Calculated properties

Task: estimate the r2SCAN result for Ag diffusion by exchange with a vacancy in rhodium aluminide in Pm3̄m (on Al's site, paired with a vacancy of Al).
Answer: Bader charge on Ag in the most stable configuration -0.11 e, m_Ag, lowest-energy state 0 Bohr magnetons, relaxation volume in the lowest-energy state -1.6 Å3, shortest Ag-Rh distance in the lowest-energy state 2.66 Å and shortest Ag-Al distance in the lowest-energy state 2.93 Å